MgAg2SnTe3Se [Cm] was studied in PBEsol, where its energy relative to the Cm ordering with 50% unlike pairs equals 0.021 meV atom⁻¹.

ordered Ga₀.₃₇₅Al₀.₆₂₅As [Cm, monoclinic] (ordering with Cm symmetry, 58% of pairs unlike) was studied in PBEsol, where its energy relative to the Cm ordering with 50% unlike pairs equals 0.492 meV atom⁻¹.

In₄S₂SeTe [P1, triclinic] (ordering with Cm symmetry, 30% of pairs unlike) was studied in RPA@r2SCAN, where its energy relative to the Cm ordering with 50% unlike pairs equals 7.301 meV atom⁻¹.

Ag₂CdSeSiTe₃ [Aem2, orthorhombic] (ordering with Cm symmetry, 42% of pairs unlike) was studied in PBE0-1/3 (remark: doubtful: it includes the strain energy of another functional's geometry), where its energy relative to the Cm ordering with 50% unlike pairs equals 1.026 meV atom⁻¹.